First-principles data

Within HSE06-D3(BJ)//r2SCAN+rVV10, the etch step (*Si)2(*SiF)GeF + F(g) → (*Si)(*SiF)GeF2 + *Si• (F• breaking the Ge-Si back bond, from the Ge side; Ge in place of the reacting Si atom) on F-terminated Si(100)-(2×1), one F per dimer atom (1.18 nm² supercell) (remark: not checked against measurements; its electronic state is in doubt) is found to have an E(product) − E(separated reactants) of -2.65 eV.